Calculated properties

DFT-LDA run on hexagonal TiTaCu2 (P-6m2) (remark: doubtful) finished: mean carrier speed at the Fermi energy = 2.535 10⁵ m/s